formula; space group; system; method; remark; result; expt.
HfNiGa; I4mm; -; PBEsol; -; bulk modulus K 150 GPa; -
TaPt2Cu; I4/mmm; -; PBEsol; -; "lowest zone-centre optic mode frequency (negative when imaginary) 121.8 cm-1; basal-plane ρ_e-ph at room temperature 28.02 μΩ cm; ρ_ph(300 K) along c 21.27 μΩ cm; λ_ep 0.197; electron mean free path λ (300 K) 12.86 nm"; -
Fr2TlIn3Cl6; Amm2; -; PBEsol; -; "mean electronic dielectric constant ε_∞ 3.979; direction-averaged n(0) 1.995"; -
AuBiTe2; R-3m; on the lattice of InBiTe2; HSE06; -; lowest zone-centre optic mode frequency (negative when imaginary) -61.25 cm-1; -
YCu3Al2; P6/mmm; -; PET-OMat-S (machine-learned potential); without LO-TO splitting; maximum zone-center phonon frequency (no LO-TO splitting) 344 cm-1; -
HfCo3; Pm-3m; -; LDA; -; magnetization M 0.16 Bohr magnetons per atom; HfCo3 (C15, Fd-3m): saturation moment per atom = 0.09 μB
ScCuS2; R-3m; -; r²SCAN; doubtful: two programs disagree under PBEsol; birefringence (n_e − n_o) 0.139; -
ZrSb2; P4/nmm; -; HSE06; -; density of states within about 0.2 eV of the Fermi energy 0.347 states/eV per atom; -
ordered BeZn0.5Cd0.5Se2; I-4; -; HSE06+BSE; -; real part of the complex refractive index at 589 nm with excitonic effects 2.796; -
PNO2H6; C2/m; -; mTASK; -; density of states within about 0.2 eV of the Fermi energy 0.516 states/eV per atom; -
LaTaC2; R-3m; -; HSE06; -; formation energy per atom -0.26 eV atom⁻¹; -
Nb2VMn3Al6; Imm2; -; LAK; doubtful; hole conductivity effective mass (directional harmonic mean) 0.504 m_0; -
Sr2Cu2MgO2Se2; I4/mmm; -; PBEsol; without LO-TO splitting; maximum zone-center phonon frequency (no LO-TO splitting) 561 cm-1; -
KRhF6; R-3; at 10 GPa; HSE06; doubtful; calculated bandgap energy 1.77 eV; -
ZnTaN2; P4/mmm; -; r²SCAN; -; "(ρλ)_ab 10.73 10⁻¹⁶ Ω m²; ρλ figure of merit for c-axis transport 13.16 10⁻¹⁶ Ω m²"; -
MgHf3N; Pm-3m; -; PBEsol; -; "Hill-averaged Poisson ratio 0.282; polycrystalline longitudinal elastic wave velocity v_l 4.765 km s⁻¹; transverse acoustic velocity v_T in polycrystalline form 2.625 km s⁻¹; Debye characteristic temperature from elastic data 337.1 K"; -
AsOCl; P4/nmm; on the lattice of SbOCl; RS-DDH; -; calculated bandgap energy 2.26 eV; -
FrNa3I4; Cmmm; -; PBEsol; without LO-TO splitting; maximum zone-center phonon frequency (no LO-TO splitting) 149 cm-1; -
Ag2GaInS4; I-4; -; PET-OMAD-S (machine-learned potential); -; "C44 18.50 GPa; Hill-averaged Poisson ratio 0.388; polycrystalline longitudinal elastic wave velocity v_l 4.154 km s⁻¹; transverse acoustic velocity v_T in polycrystalline form 1.779 km s⁻¹; Debye characteristic temperature from elastic data 212.4 K"; -
NaCaIrH6; F-43m; -; N12; without LO-TO splitting; maximum zone-center phonon frequency (no LO-TO splitting) 2083 cm-1; -
In2Sb2Te3Se3; Pm; -; r²SCAN+D3(BJ); doubtful; electron band mass 0.22 m_0; -
Ca2N2F; C2/c; +1% biaxial strain in the (001) plane; HSE06; -; calculated bandgap energy 0.00 eV; -
CdZn3S3Te; P3m1; -; PET-MAD-S 1.6 (machine-learned potential); -; "VRH shear modulus G 24.77 GPa; isotropic Young's modulus in the Voigt–Reuss–Hill (VRH) scheme 65.51 GPa; C11 93.63 GPa; C12 45.90 GPa; C13 39.47 GPa; C33 118.0 GPa"; -
NaAlH2; Cmcm; -; LAK; -; calculated bandgap energy 1.09 eV; -
Ba2HfSe4; I4/mmm; +1.5% biaxial strain in the (001) plane; PET-OMAD-S+D3(BJ) (machine-learned potential); -; "strain energy per atom 5.010 meV/atom; mean in-plane stress (negative in compression) 1.763 GPa"; -
Na2PtI6; R-3; +1.5% uniaxial strain along [11-20]; rVV10; -; volume per atom 35.2 Å³ per atom; -
ZrRuFeSi; F-43m; -; AM05; -; formation energy per atom -0.65 eV atom⁻¹; -
La3ZnIn2; P4/mmm; -; BEEF-vdW; -; density of states within about 0.4 eV of the Fermi energy 0.927 states/eV per atom; -
SbAsS3; Pmn21; -; rVV10; -; volume per atom 24.2 Å³ per atom; -
AgLi2PS4; I-42m; +6.75% shear strain between [100] and [001]; HSE06; -; lowest zone-centre optic mode frequency (negative when imaginary) 54.49 cm-1; -
WRu2Zn; P4/mmm; -; HSE06; without LO-TO splitting; maximum zone-center phonon frequency (no LO-TO splitting) 230 cm-1; -
Ba2BeN2; I4/mmm; -1.5% uniaxial strain along [100]; PBEsol+D3(BJ); doubtful; "mean electronic dielectric constant ε_∞ 6.896; direction-averaged n(0) 2.626"; -